Computed values

compound	system	theory	remark	harmonic wavenumber (intensity-weighted mean) [cm-1]	harmonic wavenumber with D in place of H [cm-1]
hydroxylated (101) face of α-cristobalite SiO2 with 4.9 OH nm⁻² present as single silanols	band of the Si-O stretch of OH bonded to Si (mixed with the bend of OH bonded to Si; motion of the slab's own bonds; 5 modes per cell) at the reacting site before the step O-H* + SiH3(NiPr2) → O-SiH3* + HNiPr2, 1.6 nm² cell	r²SCAN+rVV10	such values missed their lab check in r2SCAN+rVV10	915	873